Computed values

Q: What does DFT (PBE) give for AlGaInSb₃ in #8?
A: The formation enthalpy is -0.1 eV atom⁻¹.

Q: What does WC+SOC give for Pd in Fm-3m?
A: The density of states within about 0.2 eV of the Fermi energy is 2.180 states/eV per atom and the ⟨v_F⟩ is 2.739 10⁵ m/s.

Q: What does DFT (PBEsol) give for BNbC₂ in #156?
A: The V/N is 10 A^3/atom.

Q: What does r²SCAN+D3(BJ) give for MoTiS₄ in #187?
A: The unit-cell parameter a is 3.243 Å, the c is 12.14 Å, the crystal density is 4.085 g/cm3, the average nearest-neighbor distance is 2.413 Å, the minimum first-shell coordination distance d_min of Mo is 2.417 Å and the maximum distance from Mo to its first-shell neighbors is 2.417 Å.

Q: What does SevenNet-0 (machine-learned potential) give for SrEuSe₂ in #123?
A: The Voigt–Reuss–Hill shear modulus is 23.48 GPa, the isotropic Young's modulus in the Voigt–Reuss–Hill (VRH) scheme is 59.51 GPa, the C11 is 71.42 GPa, the C12 is 37.94 GPa, the C13 is 17.98 GPa and the C33 is 92.94 GPa.

Task: estimate the GW (G₀W₀@PBE) result for Ti₂PbBaO₆ in #123.
Answer: theoretical direct band gap 3.116 eV

Q: What does DFT (PBE) give for HgCd₂S₃ in #44 (-2.25% biaxial strain in the (001) plane) (remark: without LO-TO splitting)?
A: The highest Γ-point phonon frequency is 287 1/cm.

Q: What does DFT (PBEsol) give for delta′-Ti2N in I41/amd?
A: The DOS at E_F is 0.403 states/eV per atom.

Q: What does rev-vdW-DF2 give for Ge₂Y₂Te₅ in #164?
A: The direction-averaged hole mass m_h (harmonic mean) is 0.552 m₀.

Task: estimate the PET-OMat-S (machine-learned potential) result for CoFe₃B₄ in #6 (+2% uniaxial strain along [001]).
Answer: V/N 8 A^3/atom

Q: What does DFT-LDA give for HfNb2CrC4 in R3m?
A: The magnetic moment per atom is 0.2 μB per atom.

Q: What does DFT-LDA give for BiCs₃ in #225 (at 2 GPa)?
A: The lowest optical phonon frequency at Γ (imaginary shown as negative) is 53.81 1/cm and the birefringence (n_e − n_o) is 0.000.

Task: estimate the r²SCAN+rVV10 result for WReMoNbS₈ in #25 (+1% biaxial strain in the (010) plane).
Answer: density of states within about 0.4 eV of the Fermi energy 0.317 states/eV per atom

Q: What does PBE+D3(BJ) give for Bi₂Sb₂Se₃Te₃ in #8 (-1.5% biaxial strain in the (001) plane)?
A: The strain energy E_s is 2.636 meV/atom and the ⟨σ_∥⟩ (tension positive) is -0.952 GPa.

Task: estimate the SevenNet-l3i5 (machine-learned potential) result for CdGeTi2O6 in R3.
Answer: lowest optical phonon frequency at Γ (imaginary shown as negative) 92.86 1/cm

Task: estimate the PET-OMat-S+D3(BJ) (machine-learned potential) result for Sn₃Ge₃N₈ in #6.
Answer: V/N 14 A^3/atom

Q: What does r2SCAN meta-GGA give for WNbSi₄ in #38?
A: The V/N is 14 A^3/atom.

Q: What does DFT (PBEsol) give for Na₆Cl₅I in #65 (+1.5% biaxial strain in the (001) plane)?
A: The average electron effective mass is 0.37 m₀.

Q: What does DFT (PBE) give for rhombohedral Sb in R-3m?
A: The unit-cell parameter a is 4.379 Å, the c is 11.47 Å, the crystal density is 6.365 g/cm3, the average nearest-neighbor distance is 2.954 Å and the shortest distance between antimony and a neighbouring atom is 2.954 Å.
Experimentally, Sb (R-3m) has a = 4.31 Å (trigonal) and a density of 6.69 g/cm³ (300 K).

Task: estimate the DFT (PBEsol) result for In₂B₂P₃Sb in #38.
Answer: formation enthalpy 0.2 eV atom⁻¹

Q: What does DFT (PBE) give for WMoSe4 in P-6m2 (remark: doubtful: it includes the strain energy of another functional's geometry)?
A: The formation enthalpy is -0.6 eV atom⁻¹.

Q: What does DFT (PBE) give for Pb₂InLiO₆ in #25 (remark: doubtful: it includes the strain energy of another functional's geometry)?
A: The formation enthalpy is -1.0 eV atom⁻¹.

Task: estimate the DFT (PBEsol) result for AlPb₅Li₆ in #156 (on the lattice of Li6In5Al).
Answer: density of states within about 0.4 eV of the Fermi energy 0.280 states/eV per atom

Q: What does r²SCAN+rVV10 give for NaGe₅ in #113 (-2% uniaxial strain along [110])?
A: The density of states within about 0.4 eV of the Fermi energy is 0.177 states/eV per atom.

Task: estimate the PET-OMat-S (machine-learned potential) result for Co₂LaCeSi₂ in #99 (-0.5% biaxial strain in the (001) plane).
Answer: strain energy E_s 0.503 meV/atom and ⟨σ_∥⟩ (tension positive) -0.800 GPa

Q: What does GFN1-xTB (tight binding) give for TiO₂ in #227 (-1.5% biaxial strain in the (110) plane)?
A: The strain energy E_s is 2.689 meV/atom and the ⟨σ_∥⟩ (tension positive) is -1.348 GPa.

Task: estimate the DFT (PBEsol) result for Ga₆Fe₆Mg in #191.
Answer: formation enthalpy -0.2 eV atom⁻¹

Task: estimate the MACE-MPA-0+D3(BJ) (machine-learned potential) result for Mg₂AsCl in #156 (+2.4% biaxial strain in the (0001) plane, other dimensions held).
Answer: lowest optical phonon frequency at Γ (imaginary shown as negative) 76.21 1/cm

Q: What does r2SCAN meta-GGA give for Hf₂MgO₅ in #63 (remark: doubtful: it includes the strain energy of another functional's geometry)?
A: The formation enthalpy is -3.7 eV atom⁻¹.

Q: What does DFT (PBEsol) give for MgCdZn2S4 in Cm?
A: The formation enthalpy is -0.9 eV atom⁻¹.

Q: What does GFN1-xTB (tight binding) give for CSi₃ in #115?
A: The bulk elastic modulus is 129 GPa.

Task: estimate the DFT (PBEsol) result for a 2D form of SnSe.
Answer: lowest optical phonon frequency at Γ (imaginary shown as negative) 19.26 1/cm